Calculated properties

crystal  system  theory  remark  log10 of the reaction probability per impingement at T = 250 °C
bare TiN(100)  reaction Ru(EtCp)2 → C14H17Ru* + H* (by C-H scission, on the surface's metal atoms; Ru(EtCp)2 = bis(ethylcyclopentadienyl)ruthenium) at a full inhibitor layer of octylphosphonic acid (bound by OctPO3H2 → PC8H18O3* + ½ H2; 5.0 per nm²), less one molecule per cell,, 1.78 nm² cell, gas at 10 Pa  transition-state theory on rev-vdW-DF2//r2SCAN+rVV10  not checked against measurements; a lower path may exist; from a constrained structure, not a true saddle; with estimated vibrations  -35.3
a-HfO2 with a surface OH coverage of 6.7 per nm²  reaction [C6H5O3P]H* + Hf(NMe2)4 → [C6H5O3P]Hf(NMe2)3* + HNMe2 (Hf(NMe2)4 = tetrakis(dimethylamido)hafnium) at a full inhibitor layer of phenylphosphonic acid (bound by PhPO3H2 + OH* → PC6H5O3* + H* + H2O; 3.3 per nm²), less one molecule per cell,, cell footprint 1.19 nm², gas pressure set to 10 Pa  transition-state theory on ωB97M-V//r2SCAN+rVV10  not checked against measurements; an upper limit; one patch of a glass that a learned potential made; the reference layer relaxed to a lower form; with estimated vibrations  0.0
bare Cu(111) slab  reaction RuO4 → RuO3* + O* at a full inhibitor layer of butanethiol (bound by BuSH → C4H9S* + ½ H2; 6.1 per nm²), cell footprint 1.48 nm², gas pressure set to 10 Pa  transition-state theory on rev-vdW-DF2//r2SCAN+rVV10  not checked against measurements; from a constrained structure, not a true saddle; the inhibitors move aside, over an unknown barrier; the top may be a constrained point on the way into the layer; the top of the way in, as none of the reaction's own was located; with estimated vibrations  -11.5
bare W(110) slab  reaction Mo(PhEt)2 → C16H19Mo* + H* (by C-H scission; Mo(PhEt)2 = bis(ethylbenzene)molybdenum) at a full inhibitor layer of aniline (bound by aniline → C6H6N* + ½ H2; 2.7 per nm²), cell footprint 1.48 nm², gas pressure set to 10 Pa  transition-state theory on rev-vdW-DF2//r2SCAN+rVV10  not checked against measurements; a structure isn't fully relaxed; with estimated vibrations  -8.1
methylated amorphous SiO2 (a model of SiOCH), with 2.8 Si-CH3 and 1.4 OH per nm², carrying the product of O-H* + Ru(EtCp)(NC4H4) → O-Ru(EtCp)* + pyrrole  reaction Ru(EtCp)* + H2 → RuH* + EtCpH, cell footprint 1.45 nm², gas pressure set to 10 Pa  transition-state theory on ωB97M-V//r2SCAN+rVV10  not checked against measurements; from a constrained structure, not a true saddle; one patch of a glass that a learned potential made; the reference surface relaxed to a lower form; the slab may have a lower form; with estimated vibrations  -25.7
bare Mo(110) slab  reaction AlCl3 → AlCl2* + Cl* at a full inhibitor layer of (dimethylamino)trimethylsilane (bound by SiMe3(NMe2) → SiC5H14N* + ½ H2; 2.0 per nm²), cell footprint 1.54 nm², gas pressure set to 10 Pa  transition-state theory on rev-vdW-DF2//r2SCAN+rVV10  not checked against measurements; a higher saddle may lie on the way; the inhibitors move aside, over an unknown barrier; with estimated vibrations  0.0
bare Pt(111) slab  reaction Ru(acac)3 → C15H20O6Ru* + H* (by C-H scission; Ru(acac)3 = tris(acetylacetonato)ruthenium), cell footprint 1.67 nm², gas pressure set to 10 Pa  transition-state theory on optB88-vdW//r2SCAN+rVV10  r2SCAN+rVV10 missed its lab check on sticking probabilities; its electronic state is in doubt  -0.1